Computed values

compound	system	method	remark	infrared intensity I⊥ (per cell, field perpendicular to the surface plane) [km/mol]
amorphous SiO2 with a surface OH density of 4.1 nm⁻²	band of the Si-O stretch of OH bonded to Si (the lower in wavenumber of 2 such; 2 modes per cell) at the reacting site after the step O-H* + Si(nPr)(OMe)3 → O-Si(OMe)3* + C3H8, lateral cell size 1.5 nm²	rev-vdW-DF2	not checked against measurements; one small patch, and a learned potential made the glass; the product may have lower forms	52